Simulation summary

| compound | symmetry | case | lab value | method | remark | result |
|---|---|---|---|---|---|---|
| TaVC2 | R-3m | - | - | r²SCAN+rVV10 | - | mass density 10.57 g/cc; energy above the lowest-energy combination of other phases 60 meV per atom; cohesive energy 7.79 eV atom⁻¹; DOS(EF) 0.38 per eV per atom |
| Sr3BiN | Pm-3m | - | - | r2SCAN | - | high-frequency dielectric constant ε∞ (r2SCAN) 9.26 |
| CsK2RhF6 | F-43m | - | - | HSE06 | - | theoretical band-gap energy 4.69 eV |
| GdRh4Cd5 | P4/m | - | - | r2SCAN | - | ΔEf -0.30 eV atom⁻¹ |
| aluminium vanadate | P-1 | nonmagnetic calculation | - | r2SCAN | - | average volume per atom 9.2 Å3/atom |
| SrPd2Hg | R-3m | - | - | r2SCAN | - | theoretical band-gap energy 0.00 eV |
| K2PtTe2 | Immm | - | - | an optimally tuned hybrid (PBE-based, with a spin-orbit correction) | - | theoretical lowest direct band gap minus fundamental band gap from the optimally tuned hybrid 0.78 eV |
| Ra4Ba2Au3As3 | P-3m1 | - | - | r²SCAN+rVV10 | - | average volume per atom 38.8 Å3/atom |
| CsBaCl3 | Cmcm | - | - | r²SCAN+rVV10 | - | average volume per atom 36.6 Å3/atom |
| KLiSi2O5 | P21 | - | - | HSE06 | - | theoretical Eg (direct) 6.80 eV |
| Rb2Fe3U2O10 | P1 | - | - | r²SCAN+U | - | max. atomic moment 3.71 μB; saturation magnetic polarisation Js 0.00 T; energy change from FM to the most stable non-FM ordering -54 meV per magnetic atom |
| ThAl | Pnma | - | ThAl (C2221): density 8.1 g/cm³ | r2SCAN | - | mass density 7.95 g/cc; energy above the lowest-energy combination of other phases 22 meV per atom; cohesive energy 5.12 eV atom⁻¹; DOS(EF) 0.84 per eV per atom |
| LuAgTeSe | P212121 | - | - | r²SCAN+D4 | - | average volume per atom 26.0 Å3/atom |
| Ba2SrTeO6 | R-3 | - | - | the Bethe-Salpeter equation (on r²SCAN's bands) | - | BSE binding energy of the lowest singlet exciton 0.997 eV; splitting between the lowest singlet and the lowest bright exciton 734 meV; total oscillator strength f_tot of the first bright exciton 0.97 per nm³; oscillator strength f of the lowest-energy bright exciton, maximized over light polarization 2.9 per nm³; singlet–triplet energy gap ΔEST 257.9 meV |
| NaCrSiO4 | Imma | - | - | r²SCAN+U | - | average volume per atom 9.7 Å3/atom |
| neptunium diselenide | Cmcm | - | - | r2SCAN | - | mass density 8.53 g/cc; energy above the lowest-energy combination of other phases -20 meV per atom; cohesive energy 4.82 eV atom⁻¹; DOS(EF) 0.57 per eV per atom |
| Gd2Os2Al | Cmmm | - | - | PBE | - | ΔEf -0.20 eV atom⁻¹ |
| strontium sulfate | P6222 | - | - | r2SCAN | - | theoretical Eg (direct) 6.29 eV |
| kesterite-type CZGSe | - | - | - | HSE06 | - | magnetization M 0.00 μB per atom |
| LaYNi2O6 | R3 | - | - | r²SCAN+U | - | mass density 6.65 g/cc; energy above the lowest-energy combination of other phases 35 meV per atom |
| RuBr2Cl6 | P-1 | - | - | r2SCAN | the magnetic order is undecided | magnetization M 0.00 μB per atom |
| Ba2SbI | R-3m | - | - | optB86b-vdW | - | ΔEf -1.46 eV atom⁻¹ |
| TlBa2O3Br | P4/nmm | - | - | G0W0 from r²SCAN (with r²SCAN's spin-orbit coupling added) | - | theoretical G0W0+SOC direct band gap 2.35 eV; theoretical difference between the direct and fundamental band gaps (G0W0+SOC) 1.21 eV |
| potassium metaantimonate | Pm-3m | - | - | r2SCAN | - | magnetization M 0.00 μB per atom |